formula  space group  case  method  remark  Ti site-projected magnetic moment inside the PAW augmentation sphere, defect charge +3 [μ_B]  Ti site-projected magnetic moment inside the PAW augmentation sphere, defect charge +2 [μ_B]  Ti site-projected magnetic moment inside the PAW augmentation sphere, defect charge -1 [μ_B]
orthorhombic antimony(III) selenide  #62  Ti_i  r2SCAN+rVV10  the spin is unsure; a lower state may be missing  0.81  1.20  0.75